Computed values

NiMoNb3Ti in I4/mmm, no. 139 was studied in HSEsol, where its DOS near EF (about ±0.4 eV) equals 0.683 states/eV per atom. Tantalum replacing niobium in NbYN2 in P63/mmc, no. 194 (1 out of 8) was studied in DFT (PBEsol), where its DOS near EF (about ±0.4 eV) equals 0.037 states/eV per atom.